As measured, Y2O3 (Ia-3) has a band gap of 5.6 eV (approximate value). Within r2SCANh, cubic Y2O3 [Ia-3] is found to have a theoretical least direct gap of 5.51 eV.